Computed values

r2SCAN+rVV10 predicts that rock salt AlN with Zn on 4.17% of the cation sites and Zr on 4.17% of the cation sites (stress-free, one quasi-random Al44Zn2Zr2N48 cell) has a mean Bader charge of Al of 2.54 e, a mean Bader charge of Zr of 2.38 e, a mean Bader charge of Zn of 1.21 e and a mean Bader charge of N of -2.48 e.
transition-state theory on HSE06-D3(BJ)//r2SCAN+rVV10 predicts that tricarbonyl(trimethylenemethane)ruthenium adsorbed on a full inhibitor layer of trichloro(propyl)silane (bound by Si(nPr)Cl3 + H* → SiC3H7Cl2* + HCl; 2.6 per nm²), less one molecule per cell, on a-Si3N4 with 4.3 NH2/nm² and 4.3 NH/nm² (1.16 nm² cell, gas at 10 Pa) (remark: not checked against measurements; one patch of a glass that a learned potential made; the slab has a lower form; with estimated vibrations) has a log10 of the equilibrium fractional coverage by the intact molecule, ignoring reactions (250 °C) of -9.3.
transition-state theory on PBE0-D3(BJ) predicts that the gas-phase reaction Bi(NMe2)3 + H2O → Bi(NMe2)2(OH) + HNMe2 (remark: not checked against measurements; the barrier from the reactants' complex may be much higher) has a log10 of the rate per molecule in s⁻¹ under 100 Pa of the co-reactant (200 °C) of 3.0, a log10 of the rate per molecule in s⁻¹ under 100 Pa of the co-reactant (300 °C) of 3.0 and a log10 of the rate per molecule in s⁻¹ under 100 Pa of the co-reactant (400 °C) of 3.0.
ωB97M-V/SMD//B3LYP-D4 with 12 explicit outer waters gives the binding of C4H5NO4²⁻ to [Cu(H2O)4]⁺ in water to give [Cu(C4H5NO4)(H2O)]⁻ and 3 H2O (ligand, in any protonation state: L-aspartate) (remark: this method missed its lab check; the method's mean absolute error on like measurements is 1.8 log units) a log10 of the binding constant at 25 °C of 9.0 and a standard Gibbs energy of reaction at 25 °C of -51.1 kJ/mol.
r²SCAN predicts that amorphous InGaZnO4 containing an F_i defect (charge -1, as a fluoride ion, with F bonded to Zn at 2.07 Å, Zn at 2.10 Å, Zn at 2.11 Å) (remark: a learned potential made the glass) has a highest harmonic wavenumber of the defect's atoms, with the host held of 328 cm-1 and a Bader charge of that F of -0.80 e.
r2SCAN + T-matrix and Boltzmann transport gives interstitial H in wurtzite AlN [P63mc] (charge -1, no free-carrier scattering, 1e20 defects/cm³, 300 K, relaxation-time approximation) (remark: this method missed its lab check on dopants that give free carriers; the defect's scattering is probably a little low) a phonon frequency (below which 50% of the heat is carried) of 4.5 THz and a phonon mean free path (below which 50% of the heat is carried) of 370 nm.
DD-PBE0 on HSE06 geometries predicts that a carbon–gallium defect pair (C_O–Ga_Si) in alpha-quartz silicon(IV) oxide (charge 0, spin 1/2, about C1 symmetry, nucleus: O with 1 Si at 1.60 Å and 1 Ga at 1.77 Å, 3.08 Å from the atom with the most spin) has an isotropic ¹⁷O hyperfine coupling a of -3.40 MHz, an axial ¹⁷O hyperfine coupling b (A∥ = a + 2b) of -1.58 MHz, a quadrupole coupling eQVzz/h of ¹⁷O of -4.64 MHz and a net spin on the atom (in its Voronoi cell) of 0.008 electrons.
r2SCAN+rVV10 gives Ca-doped polar orthorhombic HfO2 (Pca2₁) with Ca on 6.25% of cation sites and charge-compensating vacancies on 3.12% of O sites (stress-free, one quasi-random Hf30Ca2O62 cell) an effective coordination number of Ca of 5.9, a mean bond length of Ca of 2.303 Å, an effective coordination number of Hf of 6.6, a mean bond length of Hf of 2.124 Å, an effective coordination number of O of 3.4 and a mean bond length of O of 2.128 Å.
PBEsol on HSE06 geometries predicts that nickel at an interstitial site in 4H-carborundum (4H polytype, charge +1, spin 1/2, about Cs symmetry, nucleus: C with 4 Si at 1.85 to 2.00 Å and 1 Ni at 1.95 Å, 1.95 Å from the atom with the most spin, mean of 2 alike) has an isotropic ¹³C hyperfine coupling a of 2.01 MHz, an axial ¹³C hyperfine coupling b (A∥ = a + 2b) of 6.48 MHz and a net spin on the atom (in its Voronoi cell) of 0.056 electrons.
r2SCAN+rVV10 on rescaled PBEsol geometries predicts that (0001) cleavage through a layer of substitutional Zr on Co sites in hexagonal Co (cobalt metal) [P63/mmc, No. 194] (4.78 Zr per nm² or 1 per 4 primitive cells of the plane, neutral cell, cut between atomic planes 1.98 Å apart) (remark: the same calculation in PBEsol missed its lab check) has a change in the relaxed work of separation per Zr atom (its segregation energy from the crystal to the new surface, negative if it embrittles) of -1.22 eV and a relative change in the relaxed work of separation (from the pure crystal's) of -18.2 %.
transition-state theory on RPBE with PBEsol's prefactor gives a lone ruthenium adatom on a pseudomorphic Ni monolayer film on Cu(111) (remark: not checked against measurements; the added element's arrangement is assumed) a rate per path of hopping in the easiest direction (25 °C) of 5.8e+10 s⁻¹ and a rate per path of hopping in the easiest direction (100 °C) of 1.3e+11 s⁻¹.
ωB97M(2)//PBE0-D3(BJ) predicts that the gas-phase reaction GeH4 → GeH2 + H2 (remark: the same calculation in ωB97M-V missed its lab check) has an activation enthalpy at 298 K (one step) of 216.4 kJ/mol.
r²SCAN predicts that an In atom (neighbours O at 2.12, 2.12, 2.15, 2.30, 2.33 and 2.42 Å; nearest metal In at 3.18 Å; 2.7 Å from the defect) at interstitial H (charge +1; as a hydroxyl; nearest metals In at 2.6 Å, Zn at 2.6 Å, In at 2.7 Å, In at 2.8 Å and Ga at 3.2 Å) in amorphous In-Ga-Zn oxide (In:Ga:Zn = 4:1:1) (remark: not checked against measurements; a learned potential made the glass; without the cell's charged background, about 0.2 eV higher per unit of positive charge; with the core hole its sign may differ) has an initial-state In 1s binding-energy shift (relative to its element's mean in the defect-free film) of 0.60 eV and an initial-state In 1s binding-energy shift (relative to the same atom without the defect) of 0.43 eV.
HSE06 on r2SCAN geometries (VASP) gives interstitial sodium at an intrinsic stacking fault on the (111) plane of cubic Si (elemental silicon) [Fd-3m, No. 227] (charge +1, relative to its lowest site in the bulk) (remark: not checked against measurements) a site energy (1.6 Å from the fault's middle, beside 6 Si) of -0.713 eV.
r²SCAN gives an oxygen–vacancy defect pair (O_N–Va_Si) in sinoite (disilicon dinitride oxide) (charge -3, atom: Si with 3 O at 1.60 to 1.67 Å and 1 N at 1.73 Å, part of the defect) a Bader charge of Si (ground state) of 3.19 e and a change in the Bader charge of Si (from the perfect crystal) of 0.06 e.
r2SCAN-D4//ωB97X-D3(BJ) gives the gas-phase dissociative ionization e⁻ + InMe2(acac) → InMe2⁺ + acac + 2 e⁻ (acac: acetylacetonato) (remark: not checked against measurements) a thermochemical threshold energy at 0 K of 9.91 eV.
r²SCAN gives Zn-doped polar orthorhombic ZrO2 (Pca2₁) with Zn on 3.12% of cation sites and charge-compensating vacancies on 1.56% of O sites (stress-free, one quasi-random Zr31ZnO63 cell) (remark: not checked against measurements) a Hill bulk modulus of 196 GPa and a Hill shear modulus of 98 GPa.
r2SCAN+rVV10//rev-vdW-DF2 gives an adlayer of NH3 on Si-terminated C54-TiSi2(111) (1.36 nm² cell) (remark: not checked against measurements; the surface itself rearranges; at best metastable in rev-vdW-DF2; a forced packing, past saturation) a mean adsorption energy per adsorbate (negative if bound) (5.1 per nm²) of -0.28 eV.
transition-state theory on optB88-vdW//r2SCAN+rVV10 gives tetraisopropoxohafnium adsorbed on a full inhibitor layer of butanethiol (bound by BuSH → C4H9S* + ½ H2; 5.7 per nm²), less one molecule per cell, on clean (0001) facet of Ru (1.57 nm² cell, gas at 10 Pa) (remark: not checked against measurements; with estimated vibrations) a log10 of the equilibrium fractional coverage by the intact molecule, ignoring reactions (250 °C) of -3.6.
r2SCAN on HSE06 geometries gives Cu on Zn's site next to a vacancy of Zn in wurtzite ZnO [P63mc] (charge -2, spin 1/2, about Cs symmetry, nucleus: O with 1 Cu at 1.82 Å and 2 Zn at 1.88 Å, 1.82 Å from the atom with the most spin) a quadrupole coupling eQVzz/h of ¹⁷O of 3.90 MHz and a net spin on the atom (in its Voronoi cell) of 0.156 electrons.
transition-state theory on r2SCAN+rVV10 gives bis(ethylcyclopentadienyl)ruthenium adsorbed on a full inhibitor layer of (dimethylamino)trimethylsilane (bound by SiMe3(NMe2) + H* → SiC3H9* + C2H7N; 2.7 per nm²), less one molecule per cell, on amorphous Al2O3 film surface with an areal OH density of 7.2/nm² (1.11 nm² cell, gas at 10 Pa) (remark: not checked against measurements; one patch of a glass that a learned potential made; the slab has a lower form; with estimated vibrations) a log10 of the equilibrium fractional coverage by the intact molecule, ignoring reactions (250 °C) of -6.3.
r²SCAN gives V_O near the SiO2/Si(001) interface, model 3 (5.6 Å into the amorphous SiO2 from interface 1, at a site bonded to 2 Si) (remark: one site in one model; one charge is only metastable; the same calculation in HSE06 missed its lab check) a transition level above valence band of Si (+2/0) of -1.09 eV.
transition-state theory on r2SCAN+rVV10 gives the reaction P-O + HCl → P-Cl + H-O of one molecule with one P-O bond in phosphosilicate glass with one P to eight Si (modelled as Si32P4O74) (at one 1.57 Å bond picked as typical, with the attacked P bonded to 4 O, and the leaving O to 1 P and 1 Si at an angle of 122° to the bond) (remark: not checked against measurements; the glass is a bond-switching model; no tunnelling or back reaction) a log10 of the prefactor in s⁻¹ (including the zero-point term, 900 °C) of 11.6.
HSE gives ScIr3B4 [P63/m] (r2SCAN structure) a ballistic conductance per area (across the (0001) plane) of 0.144 ×10¹⁵ S/m², a ballistic conductance per area (across the (10-10) plane) of 0.113 ×10¹⁵ S/m², a ballistic conductance per area (across the (11-20) plane) of 0.113 ×10¹⁵ S/m² and a ballistic conductance per area (across the (10-11) plane) of 0.136 ×10¹⁵ S/m².